First-principles data

ordered Hf0.0625Ti0.9375N in No. 229 by r²SCAN -> density 6.03 g/cm³, energy above competing phases 8 meV/atom, cohesive energy 6.72 eV/atom, states at Fermi level 0.35 per eV per atom
VXe15N16H16O48F32 in No. 8 by r²SCAN -> density 3.07 g/cm³, energy above competing phases 158 meV/atom, cohesive energy 2.80 eV/atom